Pd5HgSb (space group #123) by r2SCAN meta-GGA => density ρ 11.64 g/cm³, E_compound − E_competing phases 9 meV atom⁻¹, cohesive energy per atom 3.68 eV per atom, DOS at EF 0.32 per eV per atom